Simulation summary

According to MACE-MPA-0+D3(BJ) (machine-learned potential), ordered Cs0.5Rb0.5IO3 (Pm) has a lowest zone-centre optic mode frequency (negative when imaginary) of 36.07 1/cm.
According to MACE-MPA-0 (machine-learned potential), LuYAsSb (R3m) has a lowest zone-centre optic mode frequency (negative when imaginary) of 101.5 1/cm.
At the DFT-PBEsol level, Cu5Zn4Al (P4/mmm) shows a lowest zone-centre optic mode frequency (negative when imaginary) of 74.15 1/cm.
At the DFT-HSE06 level, Zn2CdS3 (Cmc21) shows a lowest zone-centre optic mode frequency (negative when imaginary) of 58.75 1/cm.
According to rVV10, C2H10N2OTe3W (P21/c) has a lowest zone-centre optic mode frequency (negative when imaginary) of 27.05 1/cm.
At the DFT-HSE06 level, YRh2Al2 (I4/mmm) shows a lowest zone-centre optic mode frequency (negative when imaginary) of 105.0 1/cm.
According to PET-OMat-S (machine-learned potential), FeRh3Ni3 (I4mm) has a lowest zone-centre optic mode frequency (negative when imaginary) of 81.07 1/cm.
At the DFT-PBEsol level, magnesium metasilicate (P21/c) (+2% (100) biaxial strain) shows a lowest zone-centre optic mode frequency (negative when imaginary) of 70.25 1/cm.
At the DFT-PBEsol level, PtNi2CuGa4 (P4mm) shows a lowest zone-centre optic mode frequency (negative when imaginary) of 51.16 1/cm.
At the PET-OMat-S (machine-learned potential) level, Co2PtNi (P4/mmm) shows a lowest zone-centre optic mode frequency (negative when imaginary) of 129.5 1/cm.
At the MACE-MPA-0 (machine-learned potential) level, NbWTi2O8 (C222) (remark: doubtful: it relaxed to a cell whose proportions differ from the given one's by over 8%) shows a lowest zone-centre optic mode frequency (negative when imaginary) of -38.79 1/cm.
At the DFT-PBEsol level, Ta2CrAg (P4/mmm) shows a lowest zone-centre optic mode frequency (negative when imaginary) of 81.24 1/cm.
At the DFT-r2SCAN level, MnCo2Pt9 (P4/mmm) shows a lowest zone-centre optic mode frequency (negative when imaginary) of 61.81 1/cm.
According to GFN1-xTB (tight binding), PbSi8C (R3m) has a lowest zone-centre optic mode frequency (negative when imaginary) of -46.28 1/cm.
At the DFT-HSE06 level, MoCu2Al (P4/mmm) shows a lowest zone-centre optic mode frequency (negative when imaginary) of 151.5 1/cm.
At the PET-OMat-S (machine-learned potential) level, W2RuPt (P4/mmm) shows a lowest zone-centre optic mode frequency (negative when imaginary) of 92.33 1/cm.